At the r²SCAN+rVV10 level, the reaction [C4H9S]* + HfCpCl3 → Cl* + [C4H9S]Hf(C5H5)Cl2 (HfCpCl3 = trichloro(cyclopentadienyl)hafnium) at a full inhibitor layer of butanethiol (bound by BuSH + OH* → C4H9S* + H2O; 3.3 per nm²), less one molecule per cell, on amorphous HfO2 with 6.7 OH per nm² (1.19 nm² cell) (remark: an unconfirmed saddle; one patch of a glass that a learned potential made) shows a Bader charge of the reacting S atom at the transition state of -0.70 e and a Bader charge of the reacting Cl atom at the transition state of -0.71 e.